Computed values

Task: estimate the HSE06+D3 result for monoclinic ZrTi3Se12 [Cm] (uniaxial strain ε = -1% along [100]).
Answer: lattice parameter a 10.50 angstrom, length of lattice vector b 7.187 angstrom, unit-cell parameter c 10.20 angstrom, mass density 5.553 g/cm^3, nearest-neighbor distance averaged over all atoms 2.456 angstrom and smallest first-neighbour distance of zirconium 2.679 angstrom